DFT results

* In2BiS [#123]: PET-OMat-S (machine-learned potential) ΔEf -0.1 eV per atom
* Pd2Pt2Al [#139]: WC (remark: doubtful: it includes the strain energy of another functional's geometry) ΔEf -0.4 eV per atom
* Hf3V2C3N2 [#139]: N12 ΔEf -1.0 eV per atom
* EuSe2 (europium diselenide) [#139]: OFR2 (remark: doubtful: it includes the strain energy of another functional's geometry) ΔEf -1.5 eV per atom
* Ba2Lu2S5 [Ima2]: DFT-PBEsol ΔEf -2.1 eV per atom
* Co4Ga3Sn [R-3m]: MACE-MPA-0 (machine-learned potential) ΔEf -0.2 eV per atom
* AuSnAs [#5]: TM (remark: doubtful: it relaxed to a cell whose proportions differ from the given one's by over 8%) ΔEf 0.0 eV per atom
* CsAsH [#12]: PET-MAD-S 1.6 (machine-learned potential) ΔEf -0.4 eV per atom
* Ce2HfN2S2 [#139]: DFT-PBEsol ΔEf -1.8 eV per atom
* K2ScTlF6 [#146]: BLYP (remark: doubtful: it includes the strain energy of another functional's geometry) ΔEf -3.4 eV per atom
* C8H4Cr2Te8P2 [#64]: r2SCAN+rVV10 ΔEf 0.5 eV per atom
* TiNbPtSi3 [#38]: PET-OMat-S (machine-learned potential) ΔEf -0.5 eV per atom
* BaPbHf2O6 [#225]: SevenNet-l3i5 (machine-learned potential) ΔEf -3.0 eV per atom
* CoNiGeSi3 [#160]: DFT-PBEsol ΔEf -0.5 eV per atom
* Sr4AuHg3 [Pmm2]: DFT (LDA) (remark: doubtful: it includes the strain energy of another functional's geometry) ΔEf -0.6 eV per atom
* Ba2Au2Sn [C2/c]: SevenNet-0 (machine-learned potential) ΔEf -0.8 eV per atom